Formula, Space group, Case, Functional, Ionization potential (IP) [eV]
TaLiN₂, R-3m, (0001)-oriented surface, DFT-r2SCAN, 3.27
aluminum antimonate, P-42₁m, (110)-oriented surface, r2SCAN+rVV10, 7.96
Li7AlNb2O10, P2/c, (010) surface, DFT-r2SCAN, 6.22
W₂HfCaN₆, C2/c, (110)-oriented surface, DFT-r2SCAN, 6.14